{"formula": "amorphous Al2O3 with 7.2 F per nm²", "case": "surface Al atom (bonded to 4 O and F, and to O of the adsorbate; 1.7 Å below the adsorbate-free surface's top heavy atom) beside intact adsorbed HCOOH, coverage 0.90 per nm²", "xc": "PBEsol ΔSCF on r2SCAN+rVV10 geometries", "remark": "its lab check passed, but had no case like this; one small patch, and a learned potential made the glass; the surface is metastable, as it has a lower form; its calibration, in a metal, may not carry over", "Al 2p3/2 binding energy (referenced to the vacuum level of the adsorbate-free surface, calibrated to one measured line) [eV]": 81.63}